[optB88-vdW] GaRu₄V₂Si [P4₂/mmc] (remark: doubtful: it includes the strain energy of another functional's geometry): energy of mixing from VRu2Ga and VRu2Si in the P42/mmc structure = -14.41 meV/atom